Calculated properties

Q: What does DD-RSH-CAM give for the Ru_Al defect in ordered In0.25Al0.75P (space group P-43m, no. 215) (alloy with ordered site occupancies)?
A: The distance from the Ru atom to its nearest neighbour, P (charge -2) is 2.38 Å and the displacement of the Ru atom from the lattice site (charge -2) is 0.01 Å.

Task: estimate the HSE06 on r²SCAN+rVV10 geometries result for perovskite BaTiO3 with 4 Nd for Ba and 4 Al for Ti in 8 formula units (one quasi-random cell, stress-free) (remark: not checked against measurements; the frozen 4f shell biases this method).
Answer: energy relative to 0.5 perovskite BaTiO3 + 0.5 perovskite NdAlO3 270.3 meV per formula unit

Task: estimate the LAK on r²SCAN geometries result for an O atom (bonded to 1 Ga and 3 Zn; to 1 Ga and 2 Zn without the defect; 2.82 Å from the defect) at an O vacancy holding one H (charge -1; as H on metal; the missing O was bonded to 3 Ga; nearest metals Ga at 1.5 Å, Ga at 1.7 Å, Ga at 2.1 Å, Zn at 3.6 Å and Ga at 3.6 Å) in a-GaZnO (Ga:Zn = 2:1) (remark: such values missed their lab check; a learned potential made the glass; metals trap two of the electrons).
Answer: quadrupole coupling C_Q of ¹⁷O -2.90 MHz

Q: What does DFT (r2SCAN) give for Br at a vacancy trap on the Al sublattice of Al2Au (space group Fm-3m, no. 225) (Br adjacent to 4 Au and 6 Al, including the cost of creating the vacancy, HBr as Br source with H2 as by-product, elemental reservoir for the removed Al) (remark: not checked against measurements)?
A: The solution energy (without zero-point energy) is 2.89 eV and the solution energy (with zero-point energy) is 2.88 eV.

Q: What does r²SCAN+rVV10 give for Mg_2 cluster on the clean AlN(10-10) surface (lowest-energy geometry found, no chemical reaction with the support) (remark: this method missed its lab check; the program warned about an electronic state)?
A: The binding energy per atom against isolated adatoms (positive if bound) is 0.10 eV, the energy to detach one atom as an isolated adatom is 0.20 eV, the energy per atom relative to the bulk metal is 0.18 eV and the binding energy per atom against free atoms (positive if bound) is 1.63 eV.

Q: What does optB88-vdW//rev-vdW-DF2 give for the reaction Ru(CH2CHCHCH2)(PhEt)* → Ru(CH2CHCHCH2)* + PhEt* on Ru(10-15) precovered with 5.9 NH per nm² (1.69 nm² cell, PhEt: ethylbenzene) (remark: the same calculation in rev-vdW-DF2 missed its lab check on clean surfaces' barriers; the layer rearranges into a higher form than its reference, and a lower one may exist; the barrier may be far too high, as the path may not begin at the reactant's lowest pose; the search may have missed a lower arrangement of the layer)?
A: The activation barrier from the adsorbed reactant is 0.79 eV.

Task: estimate the r²SCAN with HSE06 band edges result for the Pt_Si defect in Si2CN4 (space group Aea2, no. 41) (for atomic reservoirs at Δμ(Pt) = 0 eV and Δμ(Si) = -2.98 eV, zero being the pure element) (remark: the host itself is unstable; the chemical potentials are unsure; an unsure finite-size correction; not checked against measurements).
Answer: formation energy with Fermi level at valence band top (charge -3) 15.42 eV and formation energy with Fermi level at valence band top (charge -4) 20.81 eV

Task: estimate the rev-vdW-DF2 result for SiH2I2(ads) → SiHI2(ads) + H(ads) on Ni-terminated δ-Ni2Si(100) (axes b < a < c), Si-precovered at 13.4 nm⁻² (lateral cell area: 1.05 nm²) (remark: the surface itself rearranges).
Answer: Si-H distance in the transition state (breaking bond) 1.70 Å, magnitude of the transition state's imaginary frequency (rigid slab) 218 cm-1, net Bader charge on the adsorbate in the transition state -0.29 e and zero-point correction to the forward barrier -0.11 eV